First-principles data

1. a-InGaZnO₄ obtained at a quenching rate of 3 K ps⁻¹, O atom (bonded to 1 In, 1 Ga and 2 Zn; 3.84 Å from the defect) at an O vacancy holding two H (charge 0; as two H on metals; the missing O was bonded to 3 Ga; nearest metals Ga at 1.6 Å, Ga at 2.1 Å, Ga at 2.8 Å, Ga at 2.9 Å and Zn at 3.3 Å): HSE06 on r²SCAN geometries (remark: such values missed their lab check; a learned potential made the glass; includes a lasting rearrangement of the glass) ¹⁷O quadrupole coupling C_Q (eQV_zz/h) -3.01 MHz